crystal, space group, system, functional, remark, result
Bi₃In₃ZrTe₈, "R3̄m, No. 166", -, r2SCAN meta-GGA, -, B_0 29 GPa
HfVPtS₆, "Cm, No. 8", -, rVV10, -, formation energy -0.98 eV atom⁻¹
Cd₃Zn₃S₂Se₄, "Pm, No. 6", "+1.6% biaxial strain in the (001) plane, other dimensions held", GGA-PBEsol, -, effective mass of electrons 0.08 m0
Na₂La₂NCl₅, "I4/mmm, No. 139", -, r²SCAN+rVV10, doubtful: the gap is so narrow that the bands may be crossed or inverted, calculated minimum direct energy gap 0.140 eV
Hg₇Se₅Te₂, "R3m, No. 160", -0.75% biaxial strain in the (0001) plane, r2SCAN meta-GGA, -, elastic strain energy 0.913 meV atom⁻¹; mean biaxial stress (tension positive) -0.595 GPa
CoNi2Ga, P4/mmm, -1% biaxial strain in the (001) plane, r2SCAN meta-GGA, -, out-of-plane strain ε_⊥ for the (001) orientation 1.281 %
Ir₃Cd₇, "Im3̄m, No. 229", -, MS2, -, average DOS within approximately ±0.4 eV of the Fermi level 0.498 states/eV per atom
Mg₃La₃Pt₂Pd, "P6̄2m, No. 189", +1% biaxial strain in the (0001) plane, HSE06 hybrid DFT, -, calculated E_gap 0.00 eV